DFT results

formula & symmetry & case & functional & electronic density of states near the Fermi level (within about 0.2 eV) [states/eV per atom] \\
\hline
Au$_2$Ba$_3$Ge$_4$ & - & (001) slab, ~9 Å thick, indexed on the ordered crystal's axes, outermost Ba replaced by La & TM & 0.794 \\
tetragonal TaHf$_2$Si$_2$ & P4/mbm & (100) surface plane, 13.6 Å thick layer & r²SCAN & 0.629 \\